Calculated properties

According to hybrid DFT (HSE06), orthorhombic Y2TiO5 [Pnma] has a computed min. direct gap of 5.32 eV and a computed band gap including spin-orbit coupling of 5.19 eV.

According to r2SCAN+U, α-MnMoO4-type CrVO4 has an AFM ordering temperature (T_N) of 33 K, a mean-field transition temperature T_MF of 44 K, a paramagnetic Curie–Weiss temperature of 20 K, a width of the magnon spectrum of 11 meV, a maximum spin wave speed c_max of 1.8 km/s and a minimum spin-wave velocity of 1.4 km/s. Measurements on CrVO4 (Cmcm) find a Néel temperature of 51 K.

At the DFT (r2SCAN) level, Ca3 Ge4 Ni4 [I-43m] shows a magnitude of the Ni quadrupole coupling constant of 1.58 MHz, a highest pure quadrupole resonance frequency of nickel of 0.788 MHz, a V_zz at the Ge nucleus of -11.4 ×10²¹ V/m², a Ge-site field-gradient asymmetry parameter of 0.00, a magnitude of the Ge quadrupole coupling constant of 53.9 MHz and a highest pure quadrupole resonance frequency of germanium of 8.98 MHz.

According to r2SCAN+rVV10, CsUTiTe5 [Pmma] (remark: metallic, and in good metals electrons carry most of the heat) has a Pugh's ratio B/G of 1.62, a v_l of 2.69 km/s, a shear sound velocity of 1.57 km/s, a Debye sound velocity v_D of 1.74 km/s, a Debye temp. of 160 K and a minimum lattice thermal conductivity of 0.31 W/m·K.